First-principles data

CsRbBr2F12 (R-3m) by hybrid DFT (HSE06) -> enthalpy of mixing ΔH_mix from the R-3m end members CsBrF6 and RbBrF6 1.207 meV per atom